First-principles data

ScInGa2O6 (R3, rhombohedral) was studied in DFT (PBEsol), where its electron effective mass equals 0.29 m0. Within DFT (LDA), ScAl3O6 (R3, rhombohedral) is found to have an electron effective mass of 2.37 m0. Within DFT (r2SCAN), LaScBr4Cl2 (Pm, monoclinic) (uniaxial strain ∥ [001]: +1.5%, transverse dimensions constant) (remark: doubtful) is found to have an electron effective mass of 1.99 m0. GeSc4Te7 (P-3m1, trigonal) was studied in r2SCAN+rVV10, where its electron effective mass equals 0.66 m0. ordered YTa0.5Nb0.5O4 (C2, monoclinic) was studied in RPBE, where its electron effective mass equals 3.27 m0. Within SCAN, ordered Sc0.5In0.5N (Pmm2, orthorhombic) (-0.75% isotropic strain within the (001) plane) is found to have an electron effective mass of 0.38 m0. cadmium pyrovanadate (Fd-3m, cubic) was studied in DFT (PBEsol), where its electron effective mass equals 0.71 m0. NbVO5 (Pmn21, orthorhombic) was studied in DFT (r2SCAN), where its electron effective mass equals 1.55 m0. RbKSe3 (Cmc21) (on the lattice of RbKS3) was studied in DFT (PBEsol), where its electron effective mass equals 0.56 m0. Within DFT (r2SCAN), Sc2Al3BN6 (P3m1, trigonal) is found to have an electron effective mass of 0.70 m0. Within PBE+D3(BJ), ordered Hf0.5Ti0.5S2 (P-3m1, trigonal) (under uniaxial strain of +1.2% in the [0001] direction) (remark: doubtful: the gap is so narrow that the bands may be inverted) is found to have an electron effective mass of 0.65 m0. Within GLLB-SC, ordered GeS0.125Se0.875 (Cm, monoclinic) (under uniaxial strain of -1.5% in the [010] direction) is found to have an electron effective mass of 0.26 m0. AgCu7O4 (P2/m) (-0.75% biaxial strain in the (010) plane) was studied in DFT (PBEsol) (remark: doubtful: the k-points may have missed a band edge, or a crossing of bands), where its electron effective mass equals 0.99 m0. ZrGeO4 (R-3m) (+3.6% shear strain between [1-100] and [0001]) was studied in DFT (PBEsol), where its electron effective mass equals 0.80 m0. ordered Ga0.125Al0.875P (Pm, monoclinic) (under uniaxial strain of -1% in the [010] direction) was studied in DFT (r2SCAN), where its electron effective mass equals 0.33 m0. Within PBEsol+D3, GaAl2P3 (P3m1) (-2.4% biaxial strain in the (0001) plane, other dimensions held) is found to have an electron effective mass of 0.32 m0.